First-principles data

## 1T-HfS2, Ir-for-Hf substitution, substituted fraction x = 1/9
rVV10 results
ΔE_sub: 4.77 eV

## Au12Ge [Im-3], (001)-oriented surface, film 11.5 angstroms in thickness
r²SCAN results
surface energy per unit area: 0.86 J/m²

## Cs2Lu2Bi2S [I4/mmm], neutral Lu-site vacancy, 35-atom supercell
r²SCAN results
average DOS within approximately ±0.4 eV of the Fermi level: 0.295 states/eV per atom

## Sn3Si4C3 [Cm]
PET-MAD-S 1.6 (machine-learned potential) results
volume per atom: 16.5 Å^3/atom

## Pd6AuZn2 [Fmmm], (010)-oriented surface, film 10.9 angstroms in thickness
HSEsol results
computed E_gap: 0.00 eV

## HfTi2C2N [P3m1]
PET-OMat-S (machine-learned potential) results
volume per atom: 10.8 Å^3/atom

## Li2TeI6 [R-3]
rVV10 results
lowest zone-center optical phonon frequency (negative if imaginary): 47.41 1/cm

## Sr2Cu4GeAs3 [C222], Ca-for-Sr substitution, substituted fraction x = 1/6
HISS results
average DOS within approximately ±0.4 eV of the Fermi level: 0.234 states/eV per atom